First-principles data

A W atom (in F4W; bonded to 4 F, and to 2 O of the surface) of the adsorbed product of the step O-H* + O-WF5* → (O)2WF4* + HF (earlier: WF6 binds at O-H and loses F as HF) on amorphous InGaZnO<sub>4</sub> bearing 6.9 OH groups per square nanometer (areal coverage of 0.86 per square nanometer) was studied in PBEsol ΔSCF on r2SCAN+rVV10 geometries (remark: its lab check passed, but had no case like this; one small patch, and a learned potential made the glass; the surface is metastable, as it has a lower form; its calibration, in a metal, may not carry over; the product may have lower forms; less sure, as electrons probably drifted into a level that the hole pulls down; functionals disagree widely; less sure for a transition metal in a compound), where its core-level W 4f7/2 binding energy (from the vacuum level of the adsorbate-free surface, calibrated to one measured line) equals 41.03 eV.
Within RPBE ΔSCF on r2SCAN+rVV10 geometries, a W atom (bonded to 4 N, and to Mo of the surface) of intact adsorbed W(NtBu)2(NMe2)2 on bare Mo(110) (coverage 0.65 per nm²) (remark: its lab check passed, but had no case like this; partly dissociated, with a bond stretched by over 18%; its calibration, in a metal, may not carry over; at best metastable, as a reacted form is lower; less sure for a transition metal in a compound) is found to have a core-level W 4f7/2 binding energy (from the Fermi level, calibrated to one measured line) of 31.87 eV.
A W atom (bonded to 6 Cl, and to 2 Ni and 2 Al of the surface) of intact adsorbed WCl6 on bare, unpassivated (110) NiAl (areal coverage of 1.08 per square nanometer) was studied in RPBE ΔSCF on r2SCAN+rVV10 geometries (remark: its lab check passed, but had no case like this; partly dissociated, with a bond stretched by over 18%; may be in another magnetic state; its calibration, in a metal, may not carry over; at best metastable, as a reacted form is lower; less sure for a transition metal in a compound), where its core-level W 4f7/2 binding energy (from the Fermi level, calibrated to one measured line) equals 32.57 eV.
Within PBEsol ΔSCF on r2SCAN+rVV10 geometries, a W atom (in F5W; bonded to 5 F, and to O of the surface) of the adsorbed product of the step O-H* + WF6 → O-WF5* + HF on hydroxylated wurtzite ZnO(10-10) with 3.0 on-top OH, 3.0 μ-OH and 3.0 H<sub>2</sub>O per square nanometre (areal coverage of 0.75 per square nanometer) (remark: its lab check passed, but had no case like this; its calibration, in a metal, may not carry over; the product may have lower forms; less sure, as electrons probably drifted into a level that the hole pulls down; functionals disagree widely; less sure for a transition metal in a compound) is found to have a core-level W 4f7/2 binding energy (from the vacuum level of the adsorbate-free surface, calibrated to one measured line) of 41.42 eV.